First-principles data

Q: What does PET-OMat-S (machine-learned potential) give for BaYSiH [P-6m2]?
A: The shear modulus (Hill average) is 19.12 GPa, the Young's modulus (Hill average) is 49.80 GPa, the Poisson's ratio (Hill average) is 0.302, the longitudinal speed of sound in a polycrystal is 4.007 km/s, the transverse speed of sound in a polycrystal is 2.134 km/s and the elastic Debye temperature is 242.0 K.

Task: estimate the HSE06 result for trigonal Cs<sub>2</sub>LiPb<sub>3</sub>I<sub>9</sub> [P-3m1].
Answer: calculated band gap 2.0 eV

Q: What does PET-OMat-S (machine-learned potential) give for CuCoPtNi [Pmmm]?
A: The shear modulus (Hill average) is 73.68 GPa, the Young's modulus (Hill average) is 193.4 GPa, the Poisson's ratio (Hill average) is 0.312, the longitudinal speed of sound in a polycrystal is 4.634 km/s, the transverse speed of sound in a polycrystal is 2.421 km/s and the elastic Debye temperature is 348.1 K.

Task: estimate the WC result for tetragonal ordered AgGa<sub>0.5</sub>Al<sub>0.5</sub>S<sub>2</sub> [I-4] (biaxially strained by +2.4% in the (001) plane).
Answer: volume 21 Å³ per atom